Crystal; Symmetry; Method; Enthalpy of formation [eV/atom]
Sc6NiPd5; Immm, No. 71; r2SCAN; -0.8